Within DFT (r2SCAN), the recoil ejection of Ge from the surface of H:Si$_{0.5}$Ge$_{0.5}$(100)-2×1 with one terminal H on each of the two atoms of every dimer (Ge given momentum along the outward surface normal, 3 Ge-Ge and 1 Ge-Si bonds to the rest of the surface, Δz = 2.66 Å below the highest atom, 1.22 nm² cell, 0 K) is found to have a mean length of the Ge-Ge bonds anchoring it to the surface, before the kick of 2.44 Å and an initial length of the Ge–Si bond to the surface of 2.40 Å.